Relaxed structures from a DFT study of these cases, among others:
- the reaction HF(g) → HF(surface, split or whole) on fluorinated monoclinic ZrO2(001), with 7.5 bridging F per nm², after adsorbing 0.9 HF per nm²
- the removal of one surface atom as ZrF4(g) on fluorinated monoclinic ZrO2(001), with 7.5 bridging F per nm², after adsorbing 0.9 HF per nm²
- the reaction HF(g) → HF(surface, split or whole) on fluorinated monoclinic ZrO2(001), with 7.5 bridging F per nm², after adsorbing 1.9 HF per nm²
- the removal of one surface atom as ZrF4(g) on fluorinated monoclinic ZrO2(001), with 7.5 bridging F per nm², after adsorbing 1.9 HF per nm²
- the removal of one surface atom as H2O(g) on fluorinated monoclinic ZrO2(001), with 7.5 bridging F per nm², after adsorbing 1.9 HF per nm²
- the reaction HF(g) → HF(surface, split or whole) on fluorinated monoclinic ZrO2(001), with 7.5 bridging F per nm², after adsorbing 3.7 HF per nm²
- the removal of one surface atom as ZrF4(g) on fluorinated monoclinic ZrO2(001), with 7.5 bridging F per nm², after adsorbing 3.7 HF per nm²
- the removal of one surface atom as H2O(g) on fluorinated monoclinic ZrO2(001), with 7.5 bridging F per nm², after adsorbing 3.7 HF per nm²

They can include metastable forms and reference structures, such as a clean host or a free molecule. Learned potentials proposed many of the starting structures, and made any amorphous part.

The starting surface (F16O56Zr32), relaxed in r2SCAN+rVV10 with the first 28 atoms held:
104
Lattice="10.2553 0 0 0 10.4642 0 0 0 30" pbc="T T F"
F 4.083 1.177 2
F 9.21 1.177 2
F 4.082 6.41 2.001
F 9.21 6.41 2
O 4.286 3.775 2.25
O 9.414 3.775 2.249
O 4.287 9.007 2.25
O 9.413 9.007 2.25
F 1.43 0.992 2.605
F 6.557 0.99 2.606
F 1.429 6.222 2.605
F 6.558 6.223 2.606
Zr 3.063 4.962 3.159
Zr 8.192 4.962 3.159
Zr 3.063 10.194 3.159
Zr 8.191 10.194 3.16
Zr 0.015 2.413 3.381
Zr 5.142 2.413 3.381
Zr 0.015 7.645 3.381
Zr 5.143 7.645 3.382
O 1.687 3.578 3.772
O 6.816 3.578 3.772
O 1.687 8.81 3.772
O 6.815 8.811 3.773
O 3.662 1.249 4.48
O 8.789 1.249 4.48
O 3.662 6.481 4.479
O 8.79 6.48 4.48
O 4.07 3.918 4.795
O 9.198 3.918 4.795
O 4.07 9.15 4.795
O 9.198 9.15 4.796
O 0.893 1.597 5.277
O 6.021 1.597 5.277
O 0.893 6.83 5.277
O 6.021 6.829 5.278
Zr 2.493 2.799 5.705
Zr 7.62 2.799 5.705
Zr 2.492 8.031 5.704
Zr 7.621 8.031 5.705
Zr 4.766 0.227 6.133
Zr 9.893 0.228 6.133
Zr 4.767 5.459 6.134
Zr 9.893 5.459 6.133
O 1.286 4.241 6.498
O 6.413 4.241 6.498
O 1.286 9.473 6.498
O 6.414 9.473 6.498
O 3.2 1.333 7.088
O 8.327 1.334 7.088
O 3.2 6.565 7.088
O 8.328 6.566 7.088
O 3.653 3.883 7.39
O 8.78 3.884 7.39
O 3.653 9.116 7.39
O 8.78 9.116 7.39
O 0.436 0.973 7.986
O 5.564 0.973 7.986
O 0.436 6.206 7.986
O 5.564 6.205 7.986
Zr 2.09 4.989 8.345
Zr 7.218 4.989 8.346
Zr 2.09 10.221 8.345
Zr 7.218 10.222 8.346
Zr 4.358 2.423 8.774
Zr 9.485 2.424 8.774
Zr 4.358 7.655 8.775
Zr 9.485 7.656 8.774
O 0.843 3.608 9.189
O 5.97 3.608 9.188
O 0.843 8.839 9.189
O 5.971 8.839 9.189
O 2.774 1.302 9.693
O 7.901 1.302 9.693
O 2.774 6.534 9.693
O 7.901 6.534 9.693
O 3.202 3.973 9.989
O 8.329 3.972 9.989
O 3.202 9.204 9.989
O 8.33 9.204 9.989
O 0.018 1.665 10.72
O 5.146 1.664 10.72
O 0.018 6.896 10.72
O 5.146 6.896 10.721
Zr 1.708 2.8 11.09
Zr 6.835 2.8 11.09
Zr 1.708 8.032 11.091
Zr 6.836 8.032 11.09
Zr 3.778 0.269 11.33
Zr 8.905 0.269 11.33
Zr 3.778 5.501 11.33
Zr 8.906 5.501 11.33
F 0.308 4.253 11.841
F 5.435 4.253 11.842
F 0.308 9.485 11.841
F 5.436 9.484 11.841
O 2.553 1.451 12.248
O 7.68 1.451 12.248
O 2.552 6.682 12.248
O 7.683 6.684 12.249
F 2.773 4.04 12.472
F 7.901 4.04 12.472
F 2.774 9.272 12.472
F 7.901 9.272 12.471

The surface at one coverage (F17HO56Zr32), relaxed in r2SCAN+rVV10 with the first 28 atoms held:
106
Lattice="10.2553 0 0 0 10.4642 0 0 0 30" pbc="T T F"
F 4.083 1.177 2
F 9.21 1.177 2
F 4.082 6.41 2.001
F 9.21 6.41 2
O 4.286 3.775 2.25
O 9.414 3.775 2.249
O 4.287 9.007 2.25
O 9.413 9.007 2.25
F 1.43 0.992 2.605
F 6.557 0.99 2.606
F 1.429 6.222 2.605
F 6.558 6.223 2.606
Zr 3.063 4.962 3.159
Zr 8.192 4.962 3.159
Zr 3.063 10.194 3.159
Zr 8.191 10.194 3.16
Zr 0.015 2.413 3.381
Zr 5.142 2.413 3.381
Zr 0.015 7.645 3.381
Zr 5.143 7.645 3.382
O 1.687 3.578 3.772
O 6.816 3.578 3.772
O 1.687 8.81 3.772
O 6.815 8.811 3.773
O 3.662 1.249 4.48
O 8.789 1.249 4.48
O 3.662 6.481 4.479
O 8.79 6.48 4.48
O 4.07 3.918 4.79
O 9.198 3.915 4.79
O 4.075 9.15 4.794
O 9.193 9.151 4.801
O 0.889 1.597 5.278
O 6.026 1.595 5.279
O 0.896 6.828 5.271
O 6.019 6.832 5.274
Zr 2.491 2.795 5.695
Zr 7.624 2.8 5.707
Zr 2.495 8.031 5.7
Zr 7.611 8.039 5.709
Zr 4.784 0.221 6.14
Zr 9.889 0.227 6.139
Zr 4.758 5.462 6.127
Zr 9.895 5.459 6.126
O 1.281 4.237 6.489
O 6.409 4.241 6.487
O 1.287 9.479 6.481
O 6.424 9.476 6.523
O 3.206 1.332 7.085
O 8.317 1.333 7.125
O 3.198 6.565 7.084
O 8.322 6.568 7.084
O 3.64 3.885 7.376
O 8.778 3.877 7.373
O 3.659 9.113 7.38
O 8.783 9.124 7.405
O 0.434 0.965 7.982
O 5.569 0.973 7.999
O 0.427 6.199 7.972
O 5.574 6.218 7.964
Zr 2.068 4.982 8.337
Zr 7.233 5.014 8.307
Zr 2.087 10.206 8.332
Zr 7.242 10.233 8.402
Zr 4.316 2.408 8.746
Zr 9.474 2.398 8.794
Zr 4.371 7.655 8.767
Zr 9.482 7.666 8.778
O 0.818 3.606 9.187
O 5.932 3.643 9.169
O 0.875 8.795 9.15
O 5.993 8.834 9.194
O 2.749 1.285 9.68
O 2.788 6.519 9.678
O 7.902 6.54 9.687
O 7.863 1.327 9.806
O 8.305 3.992 9.942
O 3.181 3.952 9.978
O 3.217 9.192 9.966
O 8.371 9.208 10.03
O 0.007 1.647 10.678
O 5.108 1.687 10.668
O 0.044 6.837 10.688
O 5.153 6.889 10.708
Zr 6.765 2.859 10.959
Zr 1.698 2.778 11.096
Zr 1.737 7.988 11.055
Zr 6.86 8.026 11.082
Zr 3.778 0.253 11.31
Zr 3.779 5.487 11.309
Zr 8.92 5.484 11.31
Zr 8.998 0.275 11.543
F 0.317 9.354 11.743
F 5.442 4.267 11.838
F 5.436 9.488 11.813
F 0.293 4.216 11.853
O 2.571 1.438 12.235
O 7.691 6.635 12.239
O 2.568 6.655 12.243
O 7.357 1.396 12.342
F 7.907 3.922 12.404
F 2.776 9.251 12.437
F 2.78 4.024 12.458
F 7.853 9.23 12.505
H 7.59 1.635 13.248
F 9.674 0.809 13.269

The surface at one coverage (F18H2O56Zr32), relaxed in r2SCAN+rVV10 with the first 28 atoms held:
108
Lattice="10.2553 0 0 0 10.4642 0 0 0 30" pbc="T T F"
F 4.083 1.177 2
F 9.21 1.177 2
F 4.082 6.41 2.001
F 9.21 6.41 2
O 4.286 3.775 2.25
O 9.414 3.775 2.249
O 4.287 9.007 2.25
O 9.413 9.007 2.25
F 1.43 0.992 2.605
F 6.557 0.99 2.606
F 1.429 6.222 2.605
F 6.558 6.223 2.606
Zr 3.063 4.962 3.159
Zr 8.192 4.962 3.159
Zr 3.063 10.194 3.159
Zr 8.191 10.194 3.16
Zr 0.015 2.413 3.381
Zr 5.142 2.413 3.381
Zr 0.015 7.645 3.381
Zr 5.143 7.645 3.382
O 1.687 3.578 3.772
O 6.816 3.578 3.772
O 1.687 8.81 3.772
O 6.815 8.811 3.773
O 3.662 1.249 4.48
O 8.789 1.249 4.48
O 3.662 6.481 4.479
O 8.79 6.48 4.48
O 4.072 3.916 4.782
O 9.2 3.915 4.782
O 4.071 9.15 4.801
O 9.199 9.15 4.801
O 0.892 1.596 5.283
O 6.019 1.596 5.283
O 0.894 6.832 5.27
O 6.021 6.833 5.271
Zr 2.495 2.796 5.695
Zr 7.623 2.796 5.695
Zr 2.486 8.039 5.708
Zr 7.614 8.039 5.708
Zr 4.78 0.219 6.147
Zr 9.908 0.219 6.147
Zr 4.759 5.46 6.119
Zr 9.886 5.461 6.119
O 1.275 4.236 6.481
O 6.403 4.236 6.481
O 1.302 9.484 6.507
O 6.43 9.484 6.508
O 3.195 1.328 7.111
O 8.322 1.328 7.112
O 3.191 6.566 7.08
O 8.319 6.566 7.081
O 3.638 3.88 7.353
O 8.766 3.88 7.353
O 3.664 9.12 7.405
O 8.792 9.12 7.405
O 0.435 0.957 8.005
O 5.562 0.957 8.005
O 0.432 6.208 7.955
O 5.56 6.208 7.955
Zr 2.086 5.008 8.3
Zr 7.213 5.008 8.3
Zr 2.113 10.22 8.393
Zr 7.241 10.22 8.394
Zr 4.302 2.39 8.756
Zr 9.429 2.39 8.756
Zr 4.375 7.666 8.777
Zr 9.503 7.666 8.777
O 0.786 3.631 9.174
O 5.913 3.631 9.174
O 0.915 8.777 9.155
O 6.043 8.777 9.155
O 2.797 6.53 9.674
O 7.924 6.53 9.674
O 2.715 1.33 9.762
O 7.843 1.33 9.762
O 3.157 3.98 9.914
O 8.284 3.98 9.914
O 3.264 9.213 10.033
O 8.392 9.213 10.033
O 5.05 1.695 10.658
O 10.178 1.695 10.658
O 0.057 6.823 10.679
O 5.185 6.823 10.679
Zr 1.626 2.82 10.955
Zr 6.754 2.82 10.955
Zr 1.767 7.969 11.055
Zr 6.894 7.969 11.055
Zr 3.803 5.452 11.287
Zr 8.931 5.452 11.287
Zr 3.848 0.257 11.546
Zr 8.976 0.257 11.546
F 0.316 9.336 11.703
F 5.444 9.336 11.703
F 0.336 4.245 11.845
F 5.463 4.245 11.845
O 2.579 6.583 12.232
O 7.707 6.583 12.232
O 2.155 1.264 12.271
O 7.283 1.265 12.271
F 2.835 3.844 12.357
F 7.963 3.844 12.357
F 2.743 9.191 12.508
F 7.871 9.191 12.508
H 1.531 0.929 12.938
H 6.659 0.929 12.937
F 4.732 0.777 13.206
F 9.86 0.777 13.206

The surface at one coverage (F20H4O56Zr32), relaxed in r2SCAN+rVV10 with the first 28 atoms held:
112
Lattice="10.2553 0 0 0 10.4642 0 0 0 30" pbc="T T F"
F 4.083 1.177 2
F 9.21 1.177 2
F 4.082 6.41 2.001
F 9.21 6.41 2
O 4.286 3.775 2.25
O 9.414 3.775 2.249
O 4.287 9.007 2.25
O 9.413 9.007 2.25
F 1.43 0.992 2.605
F 6.557 0.99 2.606
F 1.429 6.222 2.605
F 6.558 6.223 2.606
Zr 3.063 4.962 3.159
Zr 8.192 4.962 3.159
Zr 3.063 10.194 3.159
Zr 8.191 10.194 3.16
Zr 0.015 2.413 3.381
Zr 5.142 2.413 3.381
Zr 0.015 7.645 3.381
Zr 5.143 7.645 3.382
O 1.687 3.578 3.772
O 6.816 3.578 3.772
O 1.687 8.81 3.772
O 6.815 8.811 3.773
O 3.662 1.249 4.48
O 8.789 1.249 4.48
O 3.662 6.481 4.479
O 8.79 6.48 4.48
O 4.073 3.916 4.788
O 9.201 3.916 4.788
O 4.073 9.148 4.788
O 9.201 9.148 4.789
O 0.893 1.599 5.275
O 6.021 1.6 5.275
O 0.893 6.832 5.275
O 6.021 6.832 5.275
Zr 2.49 2.805 5.698
Zr 7.618 2.805 5.698
Zr 2.49 8.037 5.698
Zr 7.618 8.037 5.698
Zr 4.773 0.222 6.132
Zr 9.901 0.222 6.132
Zr 4.773 5.454 6.132
Zr 9.901 5.454 6.132
O 1.292 4.249 6.485
O 6.419 4.249 6.485
O 1.292 9.481 6.485
O 6.419 9.482 6.485
O 3.188 1.33 7.109
O 8.315 1.33 7.109
O 3.188 6.562 7.109
O 8.315 6.562 7.109
O 3.647 3.882 7.368
O 8.775 3.882 7.368
O 3.647 9.114 7.367
O 8.774 9.114 7.367
O 0.432 0.961 7.971
O 5.56 0.961 7.971
O 0.433 6.193 7.971
O 5.56 6.193 7.971
Zr 2.105 5 8.345
Zr 7.233 5 8.345
Zr 2.105 10.232 8.345
Zr 7.233 10.232 8.345
Zr 4.311 2.393 8.76
Zr 9.439 2.393 8.76
Zr 4.311 7.625 8.759
Zr 9.439 7.625 8.759
O 0.846 3.574 9.133
O 5.974 3.574 9.133
O 0.846 8.806 9.133
O 5.973 8.806 9.133
O 2.726 1.306 9.75
O 2.726 6.538 9.749
O 7.853 6.538 9.749
O 7.853 1.305 9.751
O 3.216 3.979 9.961
O 8.343 3.979 9.962
O 3.215 9.211 9.961
O 8.343 9.211 9.961
O 5.088 1.625 10.619
O 10.215 1.624 10.617
O 5.086 6.857 10.618
O 10.214 6.857 10.618
Zr 1.68 2.789 10.924
Zr 6.808 2.789 10.925
Zr 1.68 8.021 10.924
Zr 6.807 8.021 10.924
Zr 3.871 0.237 11.497
Zr 8.998 0.237 11.496
Zr 3.87 5.469 11.497
Zr 8.998 5.469 11.497
F 0.302 4.094 11.725
F 5.43 4.095 11.724
F 0.304 9.328 11.724
F 5.431 9.328 11.724
O 2.166 1.206 12.23
O 7.296 1.209 12.232
O 2.165 6.437 12.229
O 7.293 6.437 12.229
F 2.77 3.8 12.407
F 7.897 3.801 12.408
F 2.771 9.031 12.406
F 7.899 9.031 12.405
F 4.532 0.723 13.244
F 9.662 0.724 13.243
H 2.01 1.203 13.182
H 7.154 1.215 13.187
F 4.537 5.957 13.242
F 9.665 5.957 13.243
H 2 6.428 13.18
H 7.125 6.426 13.179

The surface at one coverage (F20H4O56Zr32), relaxed in r2SCAN+rVV10 with the first 28 atoms held:
112
Lattice="10.2553 0 0 0 10.4642 0 0 0 30" pbc="T T F"
F 4.083 1.177 2
F 9.21 1.177 2
F 4.082 6.41 2.001
F 9.21 6.41 2
O 4.286 3.775 2.25
O 9.414 3.775 2.249
O 4.287 9.007 2.25
O 9.413 9.007 2.25
F 1.43 0.992 2.605
F 6.557 0.99 2.606
F 1.429 6.222 2.605
F 6.558 6.223 2.606
Zr 3.063 4.962 3.159
Zr 8.192 4.962 3.159
Zr 3.063 10.194 3.159
Zr 8.191 10.194 3.16
Zr 0.015 2.413 3.381
Zr 5.142 2.413 3.381
Zr 0.015 7.645 3.381
Zr 5.143 7.645 3.382
O 1.687 3.578 3.772
O 6.816 3.578 3.772
O 1.687 8.81 3.772
O 6.815 8.811 3.773
O 3.662 1.249 4.48
O 8.789 1.249 4.48
O 3.662 6.481 4.479
O 8.79 6.48 4.48
O 4.073 3.915 4.788
O 9.201 3.915 4.788
O 4.073 9.148 4.789
O 9.201 9.148 4.789
O 0.893 1.6 5.277
O 6.021 1.6 5.277
O 0.893 6.832 5.277
O 6.021 6.833 5.277
Zr 2.491 2.805 5.699
Zr 7.619 2.805 5.699
Zr 2.491 8.037 5.699
Zr 7.619 8.037 5.699
Zr 4.774 0.221 6.132
Zr 9.902 0.221 6.133
Zr 4.774 5.453 6.132
Zr 9.902 5.453 6.132
O 1.294 4.251 6.484
O 6.422 4.251 6.483
O 1.294 9.483 6.484
O 6.422 9.483 6.484
O 3.188 1.329 7.11
O 8.315 1.329 7.111
O 3.188 6.561 7.11
O 8.315 6.561 7.111
O 3.649 3.88 7.368
O 8.777 3.88 7.368
O 3.649 9.112 7.368
O 8.777 9.112 7.368
O 0.432 0.957 7.975
O 5.559 0.957 7.975
O 0.432 6.189 7.974
O 5.559 6.189 7.975
Zr 2.107 4.998 8.345
Zr 7.235 4.998 8.345
Zr 2.107 10.231 8.346
Zr 7.235 10.23 8.346
Zr 4.312 2.392 8.761
Zr 9.44 2.392 8.761
Zr 4.312 7.624 8.761
Zr 9.44 7.624 8.761
O 0.85 3.57 9.13
O 5.978 3.57 9.129
O 0.85 8.802 9.13
O 5.978 8.802 9.13
O 2.726 1.302 9.754
O 7.853 1.302 9.754
O 2.726 6.534 9.754
O 7.854 6.534 9.754
O 3.219 3.978 9.962
O 8.347 3.978 9.962
O 3.219 9.21 9.962
O 8.347 9.21 9.962
O 5.089 1.63 10.623
O 10.216 1.63 10.623
O 5.089 6.862 10.623
O 10.216 6.862 10.623
Zr 1.681 2.79 10.925
Zr 6.809 2.791 10.925
Zr 1.681 8.023 10.925
Zr 6.809 8.023 10.925
Zr 3.87 0.239 11.497
Zr 8.998 0.239 11.496
Zr 3.87 5.471 11.497
Zr 8.998 5.471 11.497
F 0.314 4.107 11.721
F 5.442 4.108 11.72
F 0.314 9.34 11.721
F 5.442 9.34 11.72
O 2.172 1.217 12.238
O 7.301 1.219 12.24
O 2.173 6.45 12.239
O 7.3 6.45 12.239
F 2.776 3.803 12.408
F 7.904 3.803 12.409
F 2.776 9.035 12.408
F 7.904 9.035 12.408
H 2.071 1.25 13.197
H 7.208 1.257 13.199
H 2.075 6.484 13.198
H 7.2 6.483 13.198
F 4.518 0.718 13.252
F 9.647 0.719 13.251
F 4.519 5.951 13.251
F 9.647 5.951 13.251

The surface at one coverage (F22H6O56Zr32), relaxed in r2SCAN+rVV10 with the first 28 atoms held:
116
Lattice="10.2553 0 0 0 10.4642 0 0 0 30" pbc="T T F"
F 4.083 1.177 2
F 9.21 1.177 2
F 4.082 6.41 2.001
F 9.21 6.41 2
O 4.286 3.775 2.25
O 9.414 3.775 2.249
O 4.287 9.007 2.25
O 9.413 9.007 2.25
F 1.43 0.992 2.605
F 6.557 0.99 2.606
F 1.429 6.222 2.605
F 6.558 6.223 2.606
Zr 3.063 4.962 3.159
Zr 8.192 4.962 3.159
Zr 3.063 10.194 3.159
Zr 8.191 10.194 3.16
Zr 0.015 2.413 3.381
Zr 5.142 2.413 3.381
Zr 0.015 7.645 3.381
Zr 5.143 7.645 3.382
O 1.687 3.578 3.772
O 6.816 3.578 3.772
O 1.687 8.81 3.772
O 6.815 8.811 3.773
O 3.662 1.249 4.48
O 8.789 1.249 4.48
O 3.662 6.481 4.479
O 8.79 6.48 4.48
O 4.078 3.918 4.779
O 9.212 3.925 4.78
O 9.206 9.15 4.78
O 4.084 9.158 4.78
O 0.863 1.645 5.321
O 5.993 1.648 5.324
O 0.865 6.879 5.324
O 5.991 6.878 5.322
Zr 2.493 2.813 5.698
Zr 7.634 2.806 5.697
Zr 2.506 8.038 5.697
Zr 7.62 8.046 5.699
Zr 4.773 0.216 6.136
Zr 9.899 0.201 6.132
Zr 4.771 5.433 6.132
Zr 9.901 5.448 6.136
O 1.343 4.328 6.432
O 6.477 4.309 6.427
O 1.35 9.541 6.427
O 6.471 9.561 6.432
O 3.183 1.336 7.11
O 8.311 1.327 7.117
O 3.183 6.559 7.117
O 8.311 6.569 7.11
O 3.667 3.871 7.347
O 8.807 3.865 7.344
O 3.68 9.097 7.344
O 8.795 9.104 7.347
O 0.376 0.824 8.032
O 5.503 6.056 8.031
O 5.484 0.851 8.084
O 0.357 6.083 8.084
Zr 7.264 5.006 8.318
Zr 2.136 10.238 8.319
Zr 2.094 4.982 8.351
Zr 7.222 10.214 8.351
Zr 9.484 2.384 8.727
Zr 4.356 7.616 8.726
Zr 4.308 2.43 8.758
Zr 9.436 7.662 8.758
O 1.016 3.331 8.937
O 6.144 8.563 8.936
O 6.093 3.452 9.008
O 0.966 8.684 9.008
O 2.747 1.286 9.761
O 7.868 1.302 9.771
O 2.74 6.535 9.771
O 7.875 6.518 9.761
O 3.253 4.002 9.929
O 8.433 3.999 9.931
O 3.305 9.231 9.931
O 8.38 9.234 9.929
O 10.21 1.739 10.662
O 5.008 1.873 10.746
O 5.083 6.971 10.662
O 10.136 7.105 10.747
Zr 6.828 2.82 10.898
Zr 1.7 8.052 10.899
Zr 1.683 2.788 10.979
F 0.732 4.662 10.986
Zr 6.811 8.02 10.978
F 5.86 9.894 10.985
Zr 3.949 0.227 11.377
Zr 8.972 0.258 11.418
Zr 3.845 5.49 11.418
Zr 9.076 5.459 11.376
F 5.658 4.438 11.455
F 0.531 9.671 11.453
F 2.411 1.273 12.251
O 7.362 1.319 12.27
F 7.537 6.505 12.251
O 2.235 6.551 12.27
F 2.978 3.826 12.362
F 7.956 3.855 12.351
F 2.828 9.088 12.352
F 8.105 9.058 12.362
O 0.631 2.984 12.976
O 5.757 8.217 12.975
F 4.731 0.231 13.173
F 9.645 0.723 13.236
H 7.433 1.456 13.221
F 9.855 5.463 13.174
F 4.519 5.956 13.236
H 2.307 6.688 13.221
H 0.114 2.208 13.284
H 0.267 3.819 13.322
H 5.241 7.442 13.285
H 5.396 9.053 13.323

The surface at one coverage (F24H8O56Zr32), relaxed in r2SCAN+rVV10 with the first 28 atoms held:
120
Lattice="10.2553 0 0 0 10.4642 0 0 0 30" pbc="T T F"
F 4.083 1.177 2
F 9.21 1.177 2
F 4.082 6.41 2.001
F 9.21 6.41 2
O 4.286 3.775 2.25
O 9.414 3.775 2.249
O 4.287 9.007 2.25
O 9.413 9.007 2.25
F 1.43 0.992 2.605
F 6.557 0.99 2.606
F 1.429 6.222 2.605
F 6.558 6.223 2.606
Zr 3.063 4.962 3.159
Zr 8.192 4.962 3.159
Zr 3.063 10.194 3.159
Zr 8.191 10.194 3.16
Zr 0.015 2.413 3.381
Zr 5.142 2.413 3.381
Zr 0.015 7.645 3.381
Zr 5.143 7.645 3.382
O 1.687 3.578 3.772
O 6.816 3.578 3.772
O 1.687 8.81 3.772
O 6.815 8.811 3.773
O 3.662 1.249 4.48
O 8.789 1.249 4.48
O 3.662 6.481 4.479
O 8.79 6.48 4.48
O 4.083 3.923 4.777
O 9.211 3.922 4.777
O 4.083 9.155 4.777
O 9.211 9.155 4.778
O 0.858 1.656 5.334
O 5.986 1.656 5.335
O 0.858 6.888 5.334
O 5.986 6.889 5.335
Zr 2.501 2.81 5.698
Zr 7.629 2.811 5.698
Zr 2.501 8.043 5.698
Zr 7.629 8.043 5.699
Zr 4.771 0.205 6.134
Zr 9.899 0.205 6.134
Zr 4.771 5.438 6.134
Zr 9.899 5.438 6.134
O 1.355 4.33 6.425
O 6.483 4.331 6.424
O 1.355 9.562 6.425
O 6.483 9.562 6.425
O 3.186 1.334 7.112
O 8.314 1.334 7.112
O 3.186 6.566 7.112
O 8.314 6.566 7.112
O 3.679 3.87 7.336
O 8.807 3.87 7.336
O 3.68 9.102 7.336
O 8.807 9.102 7.337
O 0.352 0.807 8.078
O 5.48 0.807 8.078
O 0.352 6.04 8.078
O 5.48 6.039 8.078
Zr 2.114 4.991 8.338
Zr 7.242 4.991 8.338
Zr 2.115 10.223 8.338
Zr 7.242 10.223 8.338
Zr 4.347 2.417 8.727
Zr 9.475 2.417 8.727
Zr 4.347 7.65 8.727
Zr 9.475 7.65 8.727
O 1.034 3.345 8.949
O 6.162 3.345 8.949
O 1.034 8.578 8.95
O 6.162 8.578 8.95
O 2.763 1.298 9.767
O 7.89 1.298 9.767
O 2.763 6.53 9.767
O 7.891 6.53 9.767
O 3.302 4.002 9.914
O 8.43 4.002 9.914
O 3.302 9.234 9.914
O 8.429 9.234 9.915
O 5.047 1.858 10.701
O 10.175 1.858 10.701
O 5.047 7.09 10.702
O 10.175 7.09 10.702
Zr 1.695 2.807 10.972
Zr 6.823 2.807 10.972
F 0.748 4.674 11.042
F 5.876 4.674 11.043
Zr 1.695 8.039 10.973
Zr 6.823 8.039 10.973
F 0.748 9.905 11.044
F 5.875 9.905 11.045
Zr 3.935 0.237 11.331
Zr 9.063 0.237 11.331
Zr 3.936 5.469 11.33
Zr 9.063 5.469 11.33
F 2.425 1.299 12.249
F 7.553 1.299 12.249
F 2.426 6.531 12.249
F 7.554 6.531 12.249
F 2.996 3.86 12.335
F 8.124 3.861 12.335
F 2.997 9.093 12.335
F 8.124 9.093 12.335
F 4.752 0.441 13.14
F 9.88 0.44 13.14
O 0.677 2.98 13.055
O 5.804 2.979 13.055
F 4.753 5.67 13.14
F 9.881 5.67 13.139
O 0.677 8.21 13.057
O 5.805 8.21 13.057
H 0.165 2.204 13.345
H 5.294 2.203 13.344
H 0.167 7.433 13.345
H 5.295 7.432 13.345
H 0.263 3.795 13.38
H 5.39 3.794 13.38
H 0.263 9.024 13.381
H 5.389 9.023 13.381
